Formula & Space group & Case & Functional & Remark & Result \\
\hline
L12 InAg$_3$ & - & (1 1 1) facet, film 14.7 angstroms in thickness & GGA-PBE & - & electron work function 4.37 eV \\
rock salt lead selenide & #225 & (1 1 0) facet, film 6.6 angstroms in thickness & r²SCAN+rVV10 & - & electron work function 4.40 eV \\
hexagonal gallium nitride & - & (10$\bar{1}$0) facet, film 11.2 angstroms in thickness & GGA-PBE & - & surface energy 1.56 J/m² \\
lanthanum silver oxysulfide & #129 & (1 0 0) facet, film 8.2 angstroms in thickness & GGA-PBEsol & doubtful: it includes the strain energy of another functional's geometry & surface energy 1.02 J/m² \\
Zr$_2$Se$_3$S & #8 & - & PBE+D3(BJ) & - & average volume per atom 23.8 Å³/atom \\
potassium chloride & - & (110)-oriented slab, approx. thickness 11 Å, Ag instead of the outermost K & r²SCAN & - & ionization potential 7.28 eV \\
SnSiGe$_2$ & #8 & - & PET-OMAD-S (machine-learned potential) & - & average volume per atom 26.1 Å³/atom \\
manganese selenide & #12 & ε$_{biaxial}$ = +2%, strain plane (11$\bar{2}$0) & GGA-PBEsol & - & maximum local spin moment 4.091 μ_B \\
Ti$_2$CdMgO$_6$ & #146 & neutral Ti-on-Mg antisite, calculated in a cell of 40 atoms & GGA-PBEsol & - & total spin magnetic moment of the cell 1.999 μ_B; maximum local spin moment 0.700 μ_B \\
W2S3Se & P3m1 & N substituting for S (site 2 of 3), 1 in 12 & HSE03 & doubtful & total spin magnetic moment of the cell 0.500 μ_B; maximum local spin moment 0.112 μ_B \\
zinc blende tin carbide & - & (1 1 0) facet, 5.4 Å thick hydrogen-passivated film & r²SCAN & - & ionization potential 4.83 eV \\
Sn$_2$ZrSeS$_5$ & - & two-dimensional crystal & GGA-PBE & doubtful: it includes the strain energy of another functional's geometry & mixing energy relative to isostructural ZrSn$_2$S$_6$ and ZrSn$_2$Se$_6$ sheets -6.504 meV atom⁻¹ \\
Li2TaNbO6 & R-3 & (11-20) surface, 7.7 Å film & HSE06@PBE & - & ionization potential 8.10 eV \\
diiridium phosphide & #225 & - & revPBE & - & density of states within about 0.4 eV of the Fermi energy 0.341 states/eV per atom \\
monoclinic chromium(III) chloride & - & two-dimensional crystal, N = 2 layers & vdW-DF & doubtful & conduction-band effective mass 5.99 m_0 \\
Na2TaNbO6 & R3 & - & r²SCAN & doubtful: it includes the strain energy of another functional's geometry & E$_{mix}$ (ref. NaNbO$_3$ and NaTaO$_3$, both R3c) 1.527 meV atom⁻¹ \\